Within rVV10, TiMo3Ge8 in Pm (remark: doubtful: it includes the strain energy of another functional's geometry) is found to have an enthalpy of mixing ΔH_mix from the Pnma end members TiGe2 and MoGe2 of 22.37 meV per atom.
Within BEEF-vdW, TiMoGe4 in Pmn2_1 (remark: doubtful: it includes the strain energy of another functional's geometry) is found to have an enthalpy of mixing ΔH_mix from the Pnma end members TiGe2 and MoGe2 of 48.71 meV per atom.